Calculated properties

a single Nb adatom on Ti(0001) / transition-state theory on RPBE with PBEsol's prefactor (remark: the same calculation in r2SCAN+rVV10 missed its lab check on barriers; functionals disagree on its spin; only a scale, as the barrier is under 3 kT) / rate per path of hopping in the easiest direction (25 °C) 1e+12 s⁻¹ / rate per path of hopping in the easiest direction (100 °C) 1.3e+12 s⁻¹ / rate per path of hopping in the easiest direction (250 °C) 1.6e+12 s⁻¹ / rate per path of hopping in the easiest direction (400 °C) 1.8e+12 s⁻¹